First-principles data

When tetragonal LaAg₂Ga₂ [#139] (on the lattice of LaAg2Si2) is calculated with DFT-PBEsol, the calculated band gap is 0.0 eV.
We ran DFT-PBEsol on cubic Li₃CdIr₄Rh₄Al₄ [#215] and found that its calculated band gap is 0.0 eV.
When tetragonal Sc₅Cu₄Al [#123] is calculated with DFT-HSE06, the calculated band gap is 0.0 eV.
When InAlPSb [R3m] is calculated with DFT-r2SCAN, the calculated band gap is 0.0 eV.